First-principles data

formula & symmetry & case & method & calculated widest gap near the Fermi level [eV] & calculated gap between filled and empty levels [eV] \\
\hline
Ge3PO4F3 & P1 & S substituting for O (site 3 of 4), 6.25% S & HISS & 5.376 & 5.376 \\
tetragonal AsB$_{4}$PSb$_{2}$ & I$\bar{4}$2m & neutral As on the P site, 40-atom cell & PBEsol & 0.666 & 0.666 \\